Calculated properties

* ordered InAs0.5Sb0.5 [#31]: PET-OMat-S (machine-learned potential) formation energy -0.2 eV per atom
* TaWTe4 [#187]: rev-vdW-DF2 formation energy -0.2 eV per atom